Calculated properties

HSE run on BaS3 in P21212, S vacancy, site 4c at 0.19 0.21 0.59 (remark: The perfect crystal gains by a distortion that a defect or a carrier set off in another calculation, so it is probably unstable at 0 K, and these numbers are for the undistorted form) finished: transition level ε(0/2-) measured from the VBM = 1.69 eV, transition level ε(0/2-) measured down from the CBM = 0.30 eV
HSE run on Zn2In2S5 in R3m, S vacancy, site 3a at 0 0 0.95 (remark: further charges may be stable; The perfect crystal gains by a distortion that a defect or a carrier set off in another calculation, so it is probably unstable at 0 K, and these numbers are for the undistorted form) finished: transition level ε(2+/0) measured from the VBM = 0.36 eV, transition level ε(2+/0) measured down from the CBM = 0.50 eV
r2SCAN+rVV10 run on ordered GeTe0.25Se0.75(010) in Pmn2_1, top layer 2 Ge, then 2 Se, from the bulk band edges finished: E_vac − E_CBM = 3.81 eV
r²SCAN run on palladium tin phosphide Pd5SnP in P4/mmm, (001) surface, top layer half a layer of P, then 2 Pd finished: surface formation energy = 1.33 J/m2
r2SCAN+U on a learned potential's paths run on perovskite LaTiO3 in Pnma, vacancy-mediated oxygen self-diffusion, ion charge: -2, path: the easiest finished: E_mig = 1.31 eV
r²SCAN run on Ba2CaC6O6N6(01-15) in R-3, top layer O, then O and N, from the bulk band edges finished: E_vac − E_CBM = 1.48 eV
HSE run on sodium copper zirconium sulfide NaCuZrS3 in Cmcm, Ni_Zr center (remark: further charges may be stable) finished: transition level ε(-/2-) measured from the VBM = 0.13 eV, transition level ε(-/2-) measured down from the CBM = 1.28 eV
r²SCAN run on BaCaO2 in Pnma, (101) surface, ending in Ba over O and Ba, from the bulk band edges finished: ionisation energy = 2.57 eV
HSE run on Nb2Ir2GaSb in I-42d, interstitial H finished: transition level ε(+/0) measured from the VBM = 0.97 eV, transition level ε(+/0) measured down from the CBM = 0.00 eV
r²SCAN run on NdHO(111) in P4/nmm, top layer H2O2, then 4 Nd, from the bulk band edges (remark: 4f levels left out) finished: E_vac − E_CBM = 1.85 eV
r2SCAN+rVV10 run on silver magnesium bromide Ag2Mg3Br8 in C2/m finished: E_hull = 35 meV/atom, cohesive energy = 3.10 eV per atom, mass per unit volume = 4.47 g/cm3
r²SCAN run on BiMg2O2(PO4) in Cmcm, (010) surface, top layer 2 O, then P finished: surface formation energy = 1.28 J/m2